Calculated properties

compound & system & method & remark & computed initial thin-slab band gap including surface states [eV] & slab HOMO energy vs. vacuum before the reaction step [eV] & lowest unoccupied level of the slab relative to the vacuum level before reaction [eV] & computed thin-slab band gap including surface states after the reaction step and removal of any gaseous product [eV] & vacuum-referenced energy of the slab's highest occupied state after reaction and desorption of any volatile product [eV] & E_LUMO of the reacted slab (E_vac = 0, any gas product removed) [eV] \\
\hline
F/SiO₂(0001) (α-quartz, F coverage 9.7 nm⁻²) & etch step (*O)SiF3 + HF(g) + H2O(g) → *OH + H2O(g) + SiF4(g) (HF breaking the last Si-O back bond, with H2O as the proton's relay; once the site has reacted with 1 HF), lateral cell size: 1.44 nm² & HSE06-D3(BJ)//r2SCAN+rVV10 & one edge is a state of the slab's back & 7.73 & -10.2 & -2.46 & 7.66 & -9.96 & -2.30 \\